DFT results

decomposition of MoO2Br2* to MoO2Br* + Br* over silicon-terminated tetragonal MoSi2(112) with preadsorbed oxygen (12.1 atoms/nm²), slab cell with a surface area of 1.24 nm²; harmonic transition-state theory on RPBE//rev-vdW-DF2 (remark: the surface itself rearranges; the layer rearranges into a higher form than its reference, and a lower one may exist; it may split as it lands; the layer has a lower arrangement that the search missed; may include a further rebuilding of the surface); log₁₀ of the forward rate constant k_f (s⁻¹) at 200 °C: -22.9; log₁₀ of the forward rate constant k_f (s⁻¹) at 300 °C: -17.1; log₁₀ of the forward rate constant k_f (s⁻¹) at 400 °C: -13.0
α-quartz SiO2(0001) with 9.7 OH per nm², all in geminal Si(OH)2 pairs, etch step (*O)2SiF2 + HF(g) → (*O)SiF3 + *OH (HF breaking the Si-O back bond), 1.44 nm² slab cell; rev-vdW-DF2//r2SCAN+rVV10 (remark: not checked against measurements); pre-reaction adsorption energy, negative for a bound state: -0.62 eV; reaction energy from the separated reactants to the product: -0.04 eV; reaction energy from the separated reactants to the product, at the best site found: -0.29 eV
a-InGaZnO4 obtained at a quenching rate of 270 K ps⁻¹, In atom (bonded to 5 O at 2.07 to 2.30 Å), quenched, defect-free, sample ID 5; LAK on r2SCAN geometries (remark: such values missed their lab check, which had only other elements; a learned potential made the glass); ¹¹⁵In NMR quadrupolar coupling parameter C_Q: 181 MHz
a-HfO2 with 6.7 F/nm², reaction HfCl* + F* + HCl(g) → HfCl2* + HF(g) at a top Hf atom (originally bonded to 5 F and 1 O), 1.19 nm² slab cell; ωB97M-V//r2SCAN+rVV10 (remark: not checked against measurements; a state may be metastable; one patch of a glass that a learned potential made; the surface is metastable, as it has a lower form); reaction energy of ligand uptake: 0.23 eV
an isolated pair of neutral C and Pt atoms, lowest electronic state found, the interaction energy over the bare nuclei's repulsion; scalar-relativistic r2SCAN (remark: not checked against measurements; lacks spin-orbit coupling, which matters here); ratio of the interatomic potential to the unscreened nuclear Coulomb repulsion at 0.8 Å: 0.0150; ratio of the interatomic potential to the unscreened nuclear Coulomb repulsion at 0.9 Å: 0.00931; ratio of the interatomic potential to the unscreened nuclear Coulomb repulsion at 1 Å: 0.00552; ratio of the interatomic potential to the unscreened nuclear Coulomb repulsion at 1.1 Å: 0.00296; ratio of the interatomic potential to the unscreened nuclear Coulomb repulsion at 1.2 Å: 0.00120; ratio of the interatomic potential to the unscreened nuclear Coulomb repulsion at 1.3 Å: 4.59e-06
gas-phase reaction Sn(NCO)4 → Sn(NCO)3 + NCO; a collision-limit estimate on CCSD(T)//PBE0-D3(BJ) (remark: not checked against measurements); upper limit of log10 k∞ (k∞ in s⁻¹) at 200 °C: -21.2; upper limit of log10 k∞ (k∞ in s⁻¹) at 300 °C: -14.4; upper limit of log10 k∞ (k∞ in s⁻¹) at 400 °C: -9.5
Ta2Be in I4/mcm, (001) top surface, current along [100], single crystal with fully diffuse surfaces; r2SCAN + a Boltzmann size-effect model (remark: not checked against measurements; its bulk resistivity comes from a calculation that missed its lab check); resistivity at 295 K for a film thickness of 5 nm: 50.3 μΩ-cm; resistivity at 295 K for a film thickness of 10 nm: 43.0 μΩ-cm; resistivity at 295 K for a film thickness of 20 nm: 39.4 μΩ-cm
an extra Ba atom in hydrogenated amorphous silicon nitride (SiN:H) with 20% H, Fermi level at mid-gap; DD-PBE0 on r2SCAN geometries (remark: not checked against measurements; the glass is a bond-switching model; no lower charge was tried); lowest-energy charge state: 0.00 e
alpha-alumina in R-3c, (V_Al–C_Al) defect complex, charge 0, spin 1, about C1 symmetry, nucleus: Al with 6 O at 1.89 to 1.95 Å, part of the defect, 3.71 Å from the atom with the most spin; hybrid DFT (HSE06) (remark: the ground state is unsure); aluminum-27 nuclear quadrupole coupling eQV_zz/h: 3.74 MHz; nuclear quadrupole coupling asymmetry η: 0.16; spin-up minus spin-down electron count in the atom's Voronoi cell: 0.000 electrons
the gas-phase dissociation MgMe(OH)⁻ → MgMe + OH⁻; ωB97M-V//ωB97X-D3(BJ) (remark: not checked against measurements); ΔE_diss(0 K): 3.12 eV
adsorbed RuO4 on Ru(0001) with preadsorbed NH at 7.9 per nm², slab cell with a surface area of 1.02 nm²; r2SCAN+rVV10//rev-vdW-DF2 (remark: the same calculation in rev-vdW-DF2 missed its lab check on clean surfaces; the layer rearranges into a higher form than its reference, and a lower one may exist; an adsorbed state may be short-lived; it may split as it lands; a ligand has nearly left the adsorbed molecule); coverage-induced change in adsorption energy from the clean surface (positive if weaker): 1.07 eV
bare Si(100), with buckled dimers (p(2×2)), Si atom (bonded to 3 C and N) of intact adsorbed SiMe3(NMe2), coverage 0.85 per nm²; PBEsol ΔSCF on r2SCAN+rVV10 geometries (remark: not checked against measurements); binding-energy shift ΔE_B of the Si 2p3/2 level from that of Si bound to N and 3 C in gaseous (CH3)3SiN(CH3)2: 0.73 eV
ZnO (P63mc) with Ti on 2.78% of the Zn sites (1.2×10²¹ cm⁻³), periodic array of neutral dopants, at the undoped r2SCAN lattice; DFT (r2SCAN) (remark: the same calculation in HSE06 missed its lab check); relative change in optical effective mass due to spin-orbit coupling for the undoped host with rigid bands at the same electron density: 0.0 %
HNMe2 adsorbed on TiN(111), with a full layer of O in the places of the next N, and H on one O in three, associative (non-dissociative) adsorption at 1.08 nm⁻²; rev-vdW-DF2 (remark: not checked against measurements; an idealized termination; at best metastable, as a reacted form is lower in r2SCAN+rVV10); ΔE_ads (negative means binding): -0.95 eV
wurtzite AlN with Mg on 25% of the cation sites and Ta on 12.5% of the cation sites, (0001) film at -2% biaxial strain, one quasi-random Al30Mg12Ta6N48 cell, uniform polarization reversal through the layered hexagonal structure; DFT (PBEsol) (remark: not checked against measurements); energy barrier for polarization reversal: 339.7 meV per formula unit; energy offset of the reversed-polarization state from the starting state, without dopant migration: -0.5 meV per formula unit; switched charge density along c divided by two (P_s): 132.2 μC/cm²
CH2C(O)CHC(C)O adsorbed on Mo(321); RPBE//rev-vdW-DF2 (remark: the same calculation in rev-vdW-DF2 missed its lab check); E_form (ref. CH4(g), H2O(g), H2(g)): 5.26 eV